Calculated properties

Q: What does r2SCAN on HSE06 geometries give for a substitutional Cd impurity at the Mg site in MgO (charge +1, spin 1/2, about D2h symmetry, nucleus: O with 6 Mg at 2.07 to 2.12 Å, 2.94 Å from the atom with the most spin, mean of 4 alike) (remark: in a test radical the isotropic part was over 25% off the all-electron value)?
A: The isotropic ¹⁷O HFCC is -1.21 MHz and the ¹⁷O anisotropic HFCC A_aniso (A∥ = A_iso + 2A_aniso) is -1.83 MHz.

Q: What does DD-PBE0 on HSE06 geometries give for a substitutional Ni impurity at the La site in hexagonal La2O3 [P-3m1, trigonal] (charge -2, spin 1/2, about C1 symmetry, nucleus: O with 1 Ni at 2.10 Å and 5 La at 2.58 to 2.84 Å, 2.1 Å from the atom with the most spin)?
A: The isotropic ¹⁷O HFCC is -29.4 MHz, the ¹⁷O anisotropic HFCC A_aniso (A∥ = A_iso + 2A_aniso) is -7.97 MHz, the ¹⁷O nuclear quadrupole coupling e²Qq/h is -1.62 MHz and the N↑ − N↓ in the atom's Voronoi cell is 0.041 electrons.

Task: estimate the r2SCAN on HSE06 geometries result for a pair made of a substitutional Zr impurity at the Hf site and an O vacancy in baddeleyite-type HfO2 (charge +1, spin 1/2, on the O site with 3 Hf at a mean 2.08 Å, about C1 symmetry, nucleus: O with 3 Hf at 2.06 to 2.10 Å, 3.62 Å from the atom with the most spin) (remark: in a test radical the isotropic part was over 25% off the all-electron value).
Answer: isotropic ¹⁷O HFCC -11.9 MHz and ¹⁷O anisotropic HFCC A_aniso (A∥ = A_iso + 2A_aniso) -3.32 MHz

Task: estimate the DD-PBE0 on HSE06 geometries result for Ge on Al's site next to Mg on Al's site in α-Al2O3 [R-3c] (charge -1, spin 1/2, about C3 symmetry, nucleus: O with 2 Al at 1.83 to 1.84 Å, 1 Ge at 2.02 Å and 1 Mg at 2.11 Å, 2.02 Å from the atom with the most spin, mean of 3 alike) (remark: this charge is never the stable one).
Answer: isotropic ¹⁷O HFCC -55.9 MHz, ¹⁷O anisotropic HFCC A_aniso (A∥ = A_iso + 2A_aniso) -9.83 MHz, ¹⁷O nuclear quadrupole coupling e²Qq/h 3.38 MHz and N↑ − N↓ in the atom's Voronoi cell 0.058 electrons

Q: What does HSE06 give for a pair made of an Y vacancy and the H interstitial in cubic Y2O3 [Ia-3, cubic] (charge -1, spin 1/2, on the Y site with 6 O at a mean 2.28 Å, about C1 symmetry, nucleus: O with 4 Y at 2.28 to 2.35 Å, 2.81 Å from the atom with the most spin) (remark: this charge is never the stable one)?
A: The isotropic ¹⁷O HFCC is -13.6 MHz, the ¹⁷O anisotropic HFCC A_aniso (A∥ = A_iso + 2A_aniso) is -11.2 MHz, the N↑ − N↓ in the atom's Voronoi cell is 0.063 electrons, the spin-up minus spin-down s occupation in the atom's PAW sphere is 0.002 electrons and the net p-electron spin within the atom's projector augmented-wave sphere is 0.059 electrons.

Q: What does HSE06 give for a substitutional Au impurity at the Ti site in antiferrodistortive SrTiO3 (charge 0, spin 1/2, about C1 symmetry, nucleus: O with 1 Au at 1.98 Å, 1 Ti at 2.00 Å and 3 Sr at 2.59 to 2.84 Å, 1.98 Å from the atom with the most spin, mean of 2 alike) (remark: this charge is never the stable one; some of the distortion may be the host's own)?
A: The isotropic ¹⁷O HFCC is -12.4 MHz, the ¹⁷O anisotropic HFCC A_aniso (A∥ = A_iso + 2A_aniso) is -4.91 MHz, the ¹⁷O nuclear quadrupole coupling e²Qq/h is -9.02 MHz, the asymmetry of the EFG tensor is 0.03, the N↑ − N↓ in the atom's Voronoi cell is 0.025 electrons and the spin-up minus spin-down s occupation in the atom's PAW sphere is 0.002 electrons.

Q: What does HSE06 give for a substitutional Rh impurity at the Zn site in ZnO (charge +1, spin 1, about C3v symmetry, nucleus: O with 3 Zn at 1.97 to 2.01 Å and 1 Rh at 2.04 Å, 2.04 Å from the atom with the most spin, mean of 3 alike)?
A: The isotropic ¹⁷O HFCC is -27.9 MHz, the ¹⁷O anisotropic HFCC A_aniso (A∥ = A_iso + 2A_aniso) is -7.15 MHz, the ¹⁷O nuclear quadrupole coupling e²Qq/h is 2.63 MHz, the asymmetry of the EFG tensor is 0.79, the N↑ − N↓ in the atom's Voronoi cell is 0.172 electrons and the spin-up minus spin-down s occupation in the atom's PAW sphere is 0.007 electrons.

Q: What does DD-PBE0 on HSE06 geometries give for a pair made of a substitutional Y impurity at the Ge site and an O vacancy in α-quartz GeO2 (charge 0, spin 1/2, about C1 symmetry, nucleus: O with 2 Ge at 1.74 to 1.76 Å, 3.36 Å from the atom with the most spin) (remark: this charge is never the stable one)?
A: The isotropic ¹⁷O HFCC is -7.92 MHz, the ¹⁷O anisotropic HFCC A_aniso (A∥ = A_iso + 2A_aniso) is -2.30 MHz, the ¹⁷O nuclear quadrupole coupling e²Qq/h is -7.54 MHz and the N↑ − N↓ in the atom's Voronoi cell is 0.020 electrons.

Task: estimate the PBEsol on HSE06 geometries result for a pair made of a substitutional P impurity at the Si site and an O vacancy in hafnon (HfSiO4) (charge 0, spin 1/2, about Cs symmetry, nucleus: O with 1 P at 1.61 Å and 2 Hf at 2.25 to 2.31 Å, 2.25 Å from the atom with the most spin) (remark: this charge is never the stable one).
Answer: isotropic ¹⁷O HFCC 3.26 MHz, ¹⁷O anisotropic HFCC A_aniso (A∥ = A_iso + 2A_aniso) 0.19 MHz, ¹⁷O nuclear quadrupole coupling e²Qq/h -4.59 MHz and N↑ − N↓ in the atom's Voronoi cell 0.006 electrons

Q: What does PBEsol on HSE06 geometries give for a substitutional Hg impurity at the Si site in α-quartz SiO2 (charge -1, spin 1/2, about C2 symmetry, nucleus: O with 2 Si at 1.60 to 1.63 Å, 4.66 Å from the atom with the most spin, mean of 2 alike)?
A: The isotropic ¹⁷O HFCC is -8.23 MHz, the ¹⁷O anisotropic HFCC A_aniso (A∥ = A_iso + 2A_aniso) is -2.36 MHz, the ¹⁷O nuclear quadrupole coupling e²Qq/h is -4.99 MHz and the N↑ − N↓ in the atom's Voronoi cell is 0.015 electrons.

Q: What does r2SCAN on HSE06 geometries give for a substitutional Sc impurity at the Zr site in m-ZrO2 (charge +1, spin 1, about C1 symmetry, nucleus: O with 3 Zr at 2.04 to 2.23 Å, 2.65 Å from the atom with the most spin) (remark: a lower, rearranged state exists; in a test radical the isotropic part was over 25% off the all-electron value)?
A: The isotropic ¹⁷O HFCC is -9.43 MHz and the ¹⁷O anisotropic HFCC A_aniso (A∥ = A_iso + 2A_aniso) is -7.30 MHz.

Task: estimate the PBEsol on HSE06 geometries result for Ga on Hf's site next to N on O's site in HfZrO4 [Pc] (polar orthorhombic phase, Hf and Zr in alternate (001) planes, charge +1, spin 1/2, on the O site with 2 Hf and 1 Zr at a mean 2.11 Å, about C1 symmetry, nucleus: O with 2 Zr at 1.97 to 2.04 Å, 2.79 Å from the atom with the most spin).
Answer: isotropic ¹⁷O HFCC -5.13 MHz, ¹⁷O anisotropic HFCC A_aniso (A∥ = A_iso + 2A_aniso) -4.02 MHz, ¹⁷O nuclear quadrupole coupling e²Qq/h -1.23 MHz and N↑ − N↓ in the atom's Voronoi cell 0.025 electrons

Task: estimate the DD-PBE0 on HSE06 geometries result for a pair made of a substitutional Li impurity at the Ga site and a substitutional Ti impurity at the Ga site in monoclinic Ga2O3 (charge 0, spin 1/2, on the Ga site with 4 O at a mean 1.84 Å and the Ga site with 6 O at a mean 2.00 Å, about C1 symmetry, nucleus: O with 3 Ga at 1.85 to 2.00 Å, 2.51 Å from the atom with the most spin).
Answer: isotropic ¹⁷O HFCC -32.1 MHz, ¹⁷O anisotropic HFCC A_aniso (A∥ = A_iso + 2A_aniso) -21.1 MHz, ¹⁷O nuclear quadrupole coupling e²Qq/h 3.63 MHz and N↑ − N↓ in the atom's Voronoi cell 0.118 electrons

Task: estimate the HSE06 result for a pair made of a substitutional N impurity at the O site and a substitutional Zn impurity at the In site in cubic In2O3 (charge -1, spin 1/2, on the In site with 6 O at a mean 2.19 Å, about C1 symmetry, nucleus: O with 4 In at 2.17 to 2.20 Å, 2.8 Å from the atom with the most spin).
Answer: isotropic ¹⁷O HFCC -11.0 MHz, ¹⁷O anisotropic HFCC A_aniso (A∥ = A_iso + 2A_aniso) -4.97 MHz, ¹⁷O nuclear quadrupole coupling e²Qq/h 1.09 MHz, asymmetry of the EFG tensor 0.28, N↑ − N↓ in the atom's Voronoi cell 0.027 electrons and spin-up minus spin-down s occupation in the atom's PAW sphere 0.002 electrons

Q: What does r2SCAN on HSE06 geometries give for Al on Sn's site next to Zn on Sn's site in rutile SnO2 [P42/mnm] (charge -2, spin 1/2, about Cs symmetry, nucleus: O with 1 Al at 2.01 Å and 1 Sn at 2.15 Å, with the most spin) (remark: in a test radical the isotropic part was over 25% off the all-electron value)?
A: The isotropic ¹⁷O HFCC is -101 MHz and the ¹⁷O anisotropic HFCC A_aniso (A∥ = A_iso + 2A_aniso) is -124 MHz.

Q: What does PBEsol on HSE06 geometries give for La on Zr's site in ZrSiO4 [I41/amd] (charge 0, spin 1/2, about C1 symmetry, nucleus: O with 1 Si at 1.64 Å and 2 Zr at 2.14 to 2.28 Å, 2.72 Å from the atom with the most spin) (remark: the defect's images may have set the spin's place)?
A: The isotropic ¹⁷O HFCC is -4.19 MHz, the ¹⁷O anisotropic HFCC A_aniso (A∥ = A_iso + 2A_aniso) is -2.51 MHz, the ¹⁷O nuclear quadrupole coupling e²Qq/h is 2.91 MHz and the N↑ − N↓ in the atom's Voronoi cell is 0.014 electrons.